Simulation summary

Within DFT-r2SCAN, the (10-11) face of HfPtGe (P6_3mc, No. 186) (remark: may be polar) is found to have a surface formation energy of 2.0 J m-2. Within DFT-r2SCAN, ilmenite NaSbO3 (R-3, No. 148) is found to have a bulk modulus B_0 of 85 GPa. Ag2CdSnSe2S2 (Pc, No. 7) was studied in DFT-HSE06, where its theoretical minimum vertical gap between the valence and conduction bands equals 1.32 eV and its theoretical SOC-corrected band gap equals 1.29 eV. Within DFT-r2SCAN, Hf3WN6 (Ia-3) is found to have a formation enthalpy of -1.4 eV/atom. Pb2Sn7Te10 (P4/mmm) was studied in r²SCAN+rVV10, where its mean atomic volume equals 33 A^3/atom. Within r²SCAN+rVV10, MgCd2Te3 (P4_2/mnm, No. 136) is found to have a formation enthalpy of -0.6 eV/atom. Within DFT-r2SCAN, Nb15CrC16 (Im-3m) is found to have a formation enthalpy of -0.6 eV/atom. The (0001) face of KLaTe2 (R-3m, No. 166) was studied in DFT-r2SCAN, where its surface formation energy equals 0.4 J m-2.